1. tetragonal Fe2PrP2 in I4/mmm, tetragonal: r2SCAN ρ 6.33 g/cm^3, electronic density of states at the Fermi level N(E_F) 0.384 per eV per atom
2. rhombohedral Cr3Al2LiO8 in R3m, rhombohedral: r2SCAN+U theoretical bandgap 3.41 eV
3. Sc6ZnGa in P-6m2: r2SCAN heat of formation -0.26 eV atom⁻¹
4. triclinic Bi7Cr3Cs3Sb2 in P1, triclinic: r2SCAN magnetization M 0.00 μB/atom
5. hexagonal Co3Mn3YP4 in P-6m2, hexagonal: PBE heat of formation -0.79 eV atom⁻¹
6. rhombohedral Ba3GeWO8 in R3m, rhombohedral: an optimally tuned hybrid with spin-orbit coupling theoretical bandgap 5.96 eV
7. tetragonal YbLaAs in I4/mmm, tetragonal: r2SCAN+rVV10 heat of formation -1.21 eV atom⁻¹
8. Ti6Fe2Zn in I4/mmm: r2SCAN+rVV10 ρ 5.87 g/cm^3, signed distance to the hull of all other phases (positive above) 39 meV per atom, crystal binding energy relative to isolated atoms 4.69 eV atom⁻¹, electronic density of states at the Fermi level N(E_F) 0.76 per eV per atom